Simulation summary

crystal  symmetry  functional  shear modulus [GPa]  Young's modulus [GPa]
HfZr2N4  Imma, no. 74  r²SCAN  93  245